crystal & space group & functional & magnetization M [μB per atom] \\
\hline
cubic Cl$_3$CsHg & - & r2SCAN+rVV10 & 0.00 \\
rhombohedral Pb$_2$Te$_3$Tl$_2$ & No. 166 & optB86b-vdW & 0.00 \\